Calculated properties

Formula, Symmetry, Case, Functional, Remark, Work function [eV]
(010) CsRb surface, "P2_1/m, no. 11", 21.0 Å thick layer, PBEsol, -, 2.20
(100) AsPTa2 surface, "Imm2, no. 44", 8.4 Å thick layer, r2SCAN, -, 4.84
breithauptite (NiSb), P63/mmc, "(11-20) surface, 5.9 Å film", LDA, -, 4.74
Li, -, "(110)-oriented film, approximately 11 Å thick, with Mg on the outermost Li sites", PBEsol, -, 3.57
(0001) GeSiTa surface, "P3_212, no. 153", 8.9 Å thick layer, PBEsol, -, 4.33
Ge2Ta, -, "(0001)-oriented film, approximately 9 Å thick, with Al on the outermost Ge sites", PBEsol, -, 4.24
Bi2Te3-type In2Te3, R-3m, "sheet, 1 layer", PBE+D3(BJ), -, 5.30
GeNi, -, "(100)-oriented film, approximately 8 Å thick, with Al on the outermost Ge sites", r2SCAN, -, 4.24
NbTaC, P3m1, "(11-20) surface, 7.8 Å film", PBE, -, 3.49
(100) CoNi2Si6 surface, "Immm, no. 71", 5.7 Å thick layer, PBEsol, -, 4.93
(110) GaLi2PTe surface, "P4/mmm, no. 123", 7.6 Å thick layer, LDA, -, 4.71
(100) In3Mg surface, "I4/mmm, no. 139", 4.6 Å thick layer, PBE+D3(BJ), -, 3.94
B2Sc, -, "(11-20)-oriented film, around 8 Å in thickness", PBEsol, -, 3.76
Nb4SSe4Te3, -, 2D sheet, LDA, doubtful, 5.21
CoZrP2, P4/nmm, "(100) surface, 5.4 Å film", PBE, -, 4.35
(100) B2NbTi surface, "Pmn2_1, no. 31", 9.3 Å thick layer, PBEsol, -, 3.94
(100) As2W surface, "C2/m, no. 12", 15.8 Å thick layer, PBE, -, 4.51
(010) O4TiW surface, "Cmmm, no. 65", 13.7 Å thick layer, r2SCAN, -, 4.70
GeSe2, -, "(110) film, about 7 Å thick, with O for the outermost Se", RPBE+D3, -, 4.71
MnFe5, C2/m, "(100) surface, 13.6 Å film", PBEsol, -, 4.37
(010) Si4TiZr surface, "Pmmn, no. 59", 7.2 Å thick layer, PBE+rVV10L, -, 4.46
(11-20) CGe2Si surface, "P3m1, no. 156", 3.5 Å thick layer, LDA, -, 4.56
sudburyite (PdSb), P63/mmc, "(11-20) surface, 6.1 Å film", optB88-vdW, -, 4.63
(110) Al3Cu2In surface, "Fmm2, no. 42", 8.6 Å thick layer, PBEsol, -, 4.28